DFT results

DFT (PBEsol) run on ZrAlC in P4/nmm finished: volume = 13.9 Å^3/atom
MACE-MPA-0+D3(BJ) (machine-learned potential) run on ScSb3Se4S2 in Pm finished: volume = 24.9 Å^3/atom
r2SCAN+D3(BJ) run on AgZn2AlSe2S2 in Fmm2 finished: volume = 21.6 Å^3/atom
HSE06 hybrid DFT run on Zr2NbC2N in I4/mmm finished: volume = 12.0 Å^3/atom
r2SCAN+D3(BJ)-ATM run on LuTi2Ga4 in I4/mmm finished: volume = 16.9 Å^3/atom
HSE06 hybrid DFT run on KLi2BiS4 in I-42m finished: volume = 25.0 Å^3/atom
CHGNet 0.3.0 (machine-learned potential) run on Al4AsS3 in I4/mmm finished: volume = 18.6 Å^3/atom
r2SCAN meta-GGA run on TaAuAl in P63/mmc finished: volume = 16.5 Å^3/atom
optB88-vdW run on Hf2ZrSSe5 in Cm finished: volume = 25.3 Å^3/atom
vdW-DF2 run on Mg2ZnO3 in P3m1 finished: volume = 12.6 Å^3/atom
DFT (PBEsol) run on MgPdCuSi in F-43m finished: volume = 13.7 Å^3/atom
DFT (PBEsol) run on Hf4N in Pm-3m finished: volume = 17.7 Å^3/atom